Computed values

compound & system & method & remark & result \\
\hline
α-cristobalite SiO2(101) with 4.9 single silanols per nm² & reaction O-Hf(NEtMe)3* + tBuOH → O-Hf(NEtMe)2(OtBu)* + HNEtMe (co-reactant's ligand exchange; following O-H* + Hf(NEtMe)4 → O-Hf(NEtMe)3* + HNEtMe; the grafted Hf is bonded to one O and one OH of the surface), 1.63 nm² cell & HSE06-D3(BJ)//r²SCAN+rVV10 & not checked against measurements & ΔE$_{ads}$ before reaction (negative if bound) -0.95 eV; reaction energy ΔE, separated reactants → separated products -0.59 eV; energy change from the separated reactants to the separated products, at the energetically preferred site found -0.83 eV; E$_{rxn}$ with the gaseous product still adsorbed, relative to the separated reactants -1.30 eV; E$_{des}$ of the gaseous product 0.71 eV \\
H-terminated Ge(001)-(2×1) & reaction SiH2Cl2(g) + H* → SiH2Cl* + HCl(g) (exchange with a surface group; the two bonds swap partners) at a surface Ge atom, 2.56 nm² cell & RPBE//r²SCAN+rVV10 & not checked against measurements & ΔE$_{ads}$ before reaction (negative if bound) 0.27 eV; reaction energy ΔE, separated reactants → separated products 0.66 eV; E$_{rxn}$ with the gaseous product still adsorbed, relative to the separated reactants 0.96 eV; E$_{des}$ of the gaseous product -0.30 eV \\
otherwise H-saturated Si(001)(2×1) & reaction SbCl3(g) → SbCl2* + Cl* (dissociative adsorption) at the two atoms of one dimer (bare Si and bare Si), 2.36 nm² cell & rev-vdW-DF2//r²SCAN+rVV10 & not checked against measurements & ΔE$_{ads}$ before reaction (negative if bound) -0.53 eV; energy of reaction, from isolated reactants to product -2.69 eV \\
Si$_{0.5}$Ge$_{0.5}$(001) 2×1 surface with spectator H adatoms away from the reaction site, its in-plane lattice fixed to that of Si (−2.0% strain) & reaction Si2H6(g) → SiH3* + SiH3* (dissociative adsorption; SiH3 goes to the Si atom and SiH3 to the Ge atom) at the two atoms of one dimer (bare Si and bare Ge), 2.36 nm² cell & HSE06-D3(BJ)//r²SCAN+rVV10 with a ωB97M-V cluster correction & not checked against measurements; one random arrangement of the alloy & ΔE$_{ads}$ before reaction (negative if bound) -0.68 eV; energy of reaction, from isolated reactants to product -2.50 eV \\
hydroxylated monoclinic HfO2(001), with 7.6 bridging OH per nm² & reaction O-Hf(C5H5)(NMe2)2* + H2O → O-Hf(C5H5)(NMe2)(OH)* + HNMe2 (co-reactant's ligand exchange; following O-H* + HfCp(NMe2)3 → O-Hf(C5H5)(NMe2)2* + HNMe2; the grafted Hf is bonded to two O and one OH of the surface), 1.06 nm² cell & HSE06-D3(BJ)//r²SCAN+rVV10 & not checked against measurements & ΔE$_{ads}$ before reaction (negative if bound) -0.87 eV; reaction energy ΔE, separated reactants → separated products -0.38 eV; energy change from the separated reactants to the separated products, at the energetically preferred site found -1.24 eV; E$_{rxn}$ with the gaseous product still adsorbed, relative to the separated reactants -1.20 eV; E$_{des}$ of the gaseous product 0.82 eV \\
(0001) face of beta-Si$_{3}$N$_{4}$ carrying 6.0 NH$_{2}$ and 6.0 NH groups per square nanometer & etch step (*N)2(*NH)GeF + H2O(g) → (*N)2GeF(OH)···*NH2 (H2O adding across the Ge-N back bond (to *NH); Ge in place of the reacting Si atom), 1.50 nm² cell & rev-vdW-DF2//r²SCAN+rVV10 & not checked against measurements & energy of adsorption before reaction (negative = favourable) -0.45 eV; ΔE$_{rxn}$ from isolated reactants to product 0.20 eV \\
hydroxylated α-Al$_{2}$O$_{3}$(0001) with 15.3 bridging OH/nm² & reaction O-H* + SiH3(NSi2H6) → O-SiH3* + disilazane (first ligand exchange), 1.37 nm² cell & r²SCAN+rVV10 & not checked against measurements & ΔE$_{ads}$ before reaction (negative if bound) -0.58 eV; reaction energy ΔE, separated reactants → separated products -0.39 eV; energy change from the separated reactants to the separated products, at the energetically preferred site found -0.59 eV; E$_{rxn}$ with the gaseous product still adsorbed, relative to the separated reactants -1.24 eV; E$_{des}$ of the gaseous product 0.85 eV \\
otherwise H-covered 4H-SiC(0001) with bilayer steps & reaction H(g) + SiH2Cl* → SiH2* + HCl(g) (abstraction by a radical) at a surface C atom at a step's edge, a neighbouring C bears H, 2.62 nm² cell & HSE06-D3(BJ)//r²SCAN+rVV10 & not checked against measurements & ΔE$_{ads}$ before reaction (negative if bound) -0.13 eV \\